Simulation summary

MnCu2SbO4 [P-3m1] was studied in r2SCAN+U, where its D(EF) equals 0.27 per eV per atom.
Within HSE, AgPuP2O8 [P-1] is found to have a calculated band gap Eg of 2.30 eV.